{"formula": "Ga_Co in CoSi(100) (Co/Si-terminated, site depth 0.1 Å)", "xc": "r²SCAN+rVV10 on rescaled rev-vdW-DF2 geometries", "remark": "the same calculation in rev-vdW-DF2 missed its lab check on pure metals; the slab may have a lower magnetic state", "segregation energy E_seg with respect to the same type of site at a depth of 4.3 Å (negative if this site is favoured) [eV]": -2.22}
{"formula": "reaction Rh(EtCp)(CO)2(g) + 16 H2O(g) → Rh(s) + 9 CO2(g) + 41/2 H2(g)", "xc": "rev-vdW-DF2", "remark": "this method missed its lab check, putting depositions too far uphill", "reaction energy from total electronic energies [eV]": 6.61, "reaction free energy at 200 °C with each gas at 1 bar [eV]": -3.15, "reaction free energy at 300 °C with each gas at 1 bar [eV]": -4.43, "reaction free energy at 400 °C with each gas at 1 bar [eV]": -5.77}
{"formula": "isolated Cr⁰–Au⁰ atom pair", "case": "most stable electronic state found within the spin-unrestricted approach", "xc": "scalar-relativistic r²SCAN", "net unpaired electron count at an internuclear distance of 0.7 Å": 3, "net unpaired electron count at an internuclear distance of 0.8 Å": 3, "net unpaired electron count at an internuclear distance of 0.9 Å": 3, "net unpaired electron count at an internuclear distance of 1 Å": 3, "net unpaired electron count at an internuclear distance of 1.1 Å": 3, "net unpaired electron count at an internuclear distance of 1.2 Å": 3}
{"formula": "wurtzite Al0.67Sc0.33N(0001) capacitor with short-circuited Mo(110) electrodes", "case": "8 cation planes thick, ordered alloy with zigzag chains of the rarer cation, bcc Mo strained to fit the film, abrupt single-domain model, with 2/3 N added for each outermost cation at its top interface, polarized away from the top interface", "xc": "RPBE on r²SCAN+rVV10 geometries", "remark": "not checked against measurements; an electrode reconstructed", "change in conduction band offset at the top electrode relative to the stoichiometric interface [eV]": 0.67}
{"formula": "layered hexagonal (held flat) ZnO with uncompensated vacancies on 4.17% of the O sites", "case": "no external stress, supercell composition Zn48O46", "xc": "LDA", "remark": "not checked against measurements", "relative energy (wurtzite phase = 0) [meV per formula unit]": 133.5}
{"formula": "OH/H-terminated Si(100)-(2×1) (one of each per dimer, all OH on the same side of the dimer row)", "case": "N atom (in C9H24HfN3; bonded to 2 C and Hf; one of 3 alike) of the adsorbed product of the step O-H* + Hf(NEtMe)4 → O-Hf(NEtMe)3* + HNEtMe, areal coverage of 0.85 per square nanometer", "xc": "r²SCAN ΔSCF on r²SCAN+rVV10 geometries", "remark": "its lab check passed, but had no case like this; the product may have lower forms", "nitrogen 1s ionisation energy referred to the adsorbate-free surface's vacuum level after calibration against a single measured line [eV]": 402.46}
{"formula": "single Cu adatom at a close-packed step on Cu(100) with 50% Mn in the edge row, at every other site", "xc": "transition-state theory on r²SCAN+rVV10 with PBEsol's prefactor", "remark": "this method missed its lab check on barriers; the added element's arrangement is assumed; the prefactor is assumed, and may be tenfold off", "step-edge exchange rate per path for adatom descent at 25 °C [s⁻¹]": 87000, "step-edge exchange rate per path for adatom descent at 100 °C [s⁻¹]": 3e+06, "step-edge exchange rate per path for adatom descent at 250 °C [s⁻¹]": 1.7e+08, "step-edge exchange rate per path for adatom descent at 400 °C [s⁻¹]": 1.5e+09}
{"formula": "reaction 2 Ni(dmap)2(g) + SiH3CH3(g) → Ni2Si(s) + 4 CH3N(CH3)CH2C(CH3)O(g) + 3 H2(g) + CH4(g)", "case": "dmap: 1-dimethylamino-2-propoxide", "xc": "ωB97M-V with measured sublimation enthalpies and rev-vdW-DF2's formation energy of the solid", "remark": "this method missed its lab check", "reaction enthalpy ΔH at T = 298 K [eV]": -0.64}
{"formula": "WSi2", "sg": "I4/mmm, no. 139", "case": "C11b structure, [001] tension at a constant hydrostatic pressure of 4 GPa, other stress components relaxed, stress and strain relative to the hydrostatic state", "xc": "r2SCAN", "remark": "past the first instability in r2SCAN", "true tensile stress at 10% strain [GPa]": 36.6, "true tensile stress at 12.5% strain [GPa]": 40.2, "true tensile stress at 15% strain [GPa]": 42.0, "true tensile stress at 17.5% strain [GPa]": 42.7, "true tensile stress at 20% strain [GPa]": 42.0, "true tensile stress at 22.5% strain [GPa]": 40.6}
{"formula": "gas-phase dissociation BCl2(NEtMe)⁺ → BCl(NEtMe)⁺ + Cl", "xc": "ωB97M-V//ωB97X-D3(BJ)", "remark": "not checked against measurements", "dissociation energy D_0 [eV]": 2.39}
{"formula": "isolated slab with 5 metal-atom layers built from bulk ferroelectric Pca21 HfO2 in the (111) orientation", "case": "polarization along c, 1 Cl⁻ adsorbed on the positive surface and 1 H⁺ on the negative surface per 45 Å² cell", "xc": "r²SCAN+rVV10", "remark": "not checked against measurements", "in-plane surface stress τ in the direction of the 7.11 Å cell vector (positive in tension) [N/m]": 4.81, "diagonal component of the surface stress tensor perpendicular to the 7.11 Å lattice vector (tension taken as positive) [N/m]": 2.76, "unsigned shear surface stress along the cell's 7.11 Å side [N/m]": 0.09}
{"formula": "bare rutile TiO2(110)", "case": "ordered monolayer of the phosphonic acid C8H19O3P (R-PO(OH)2 → RPO3H* + H*, R = octyl, H* on a surface anion), 1-molecule cell, 2.61 molecules/nm²", "xc": "rev-vdW-DF2", "remark": "this kind of calculation missed its lab check; sensitive to the slab's thickness; such tilts were far too large", "inclination of the molecular tails to the surface normal [degrees]": 64}
{"formula": "AlHMe2 adsorbed on bare RuAl(110)", "case": "coverage 1.00 per nm², intact", "xc": "vdW-DF2", "remark": "the same calculation in r2SCAN+rVV10 missed its lab check; partly dissociated, with a bond stretched by over 18%; counts from the monomer, though the vapour can be largely dimers; at best metastable, as a reacted form is lower in r2SCAN+rVV10", "adsorption energy (negative if bound) [eV]": -1.76}
{"formula": "gas-phase reaction BH → B + H", "xc": "PBE0-D3(BJ)", "B-H bond length to the leaving ligand in the reactant [Å]": 1.234, "cumulative Wiberg-Mayer bond order of the leaving ligand to the remaining fragment": 1.00, "relaxed force constant of the bond that breaks [N/m]": 301, "Bader charge of the leaving ligand in the reactant [e]": -0.68, "electronic dissociation energy to unrelaxed fragments [kJ mol⁻¹]": 340}
{"formula": "H2 on the (10-15) surface of ruthenium precovered with 8.9 oxygen atoms per nm²", "case": "in-plane cell area 1.35 nm²", "xc": "RPBE//rev-vdW-DF2", "remark": "the same calculation in rev-vdW-DF2 missed its lab check on clean surfaces; it may split as it lands; the search may have missed a lower arrangement of the layer", "ΔΔE_ads vs. clean surface (positive = weaker binding) [eV]": 0.48}
{"formula": "F in place of one N atom 4.8 Å below the N-terminated ε-TaN(10-11) surface", "xc": "rev-vdW-DF2", "remark": "this method missed its lab check on pure metals", "substitution energy (F taken from gaseous HF minus ½ H2, N returned to gaseous NH3 minus 3/2 H2) [eV]": 3.69}